LDA gives face-centered cubic Ni a unit-cell parameter a of 3.423 angstrom, a calculated density of 9.723 g/cm^3, an average distance from each atom to its closest neighbor of 2.420 angstrom and a shortest interatomic distance d_min of 2.420 angstrom. Measurements on it find a = 3.52 Å (fcc, 298 K) and a density of 8.9 g/cm³ (fcc, 298 K).
GGA-PBE gives CoNi2Si6 (I4/mmm, No. 139) a unit-cell parameter a of 3.823 angstrom, a lattice parameter c of 16.14 angstrom, a calculated density of 4.854 g/cm^3, an average distance from each atom to its closest neighbor of 2.324 angstrom and a shortest interatomic distance d_min of 2.319 angstrom.
r²SCAN gives a 2D sheet of P a unit-cell parameter a of 3.268 angstrom and a separation of the outermost nuclei along the surface normal of 1.216 angstrom.
GGA-PBEsol gives ordered Sc0.6In0.4N (C2/m, No. 12) a unit-cell parameter a of 5.601 angstrom, a unit-cell parameter b of 3.234 angstrom, a lattice parameter c of 13.10 angstrom, a calculated density of 6.144 g/cm^3, an average distance from each atom to its closest neighbor of 2.255 angstrom and a mean interatomic distance between indium and its 6 nearest neighbouring atoms of 2.314 angstrom.
LDA gives S (Pm-3m, No. 221) a unit-cell parameter a of 2.526 angstrom, a calculated density of 3.302 g/cm^3, an average distance from each atom to its closest neighbor of 2.526 angstrom and a mean interatomic distance between sulfur and its 6 nearest neighbouring atoms of 2.526 angstrom. Experiment gives S (octahedral (orthorhombic), Fddd) a density of 2.07 g/cm³ (273 K).
PBE+D3(BJ) gives HfTe2 (P-3m1, No. 164) (+1.2% biaxial strain in the (0001) plane) a unit-cell parameter a of 3.930 angstrom and a lattice parameter c of 6.506 angstrom. In the lab, unstrained HfTe2 (octahedral, P-3m1) shows a = 3.949, c = 6.651 Å (metal-rich sample).
LDA gives the point defect Hf_Nb (next to 3 C and 3 O) in Nb2CO (P-62m, No. 189) (x_Hf = 16.7%) a unit-cell parameter a of 5.238 angstrom, a lattice parameter c of 5.859 angstrom, an average distance from the dopant site to its 6 nearest neighbors of 2.198 angstrom and a change in cell volume per atom of 1.482 %.
r²SCAN predicts that In substituting for Ge (site 4 of 7) in Ge7Si5 (Cm) (1 in 21) has a unit-cell parameter a of 14.69 angstrom, a unit-cell parameter b of 3.931 angstrom, a lattice parameter c of 9.433 angstrom, an average distance from the dopant site to its 4 nearest neighbors of 2.536 angstrom and a change in cell volume per atom of 1.400 %.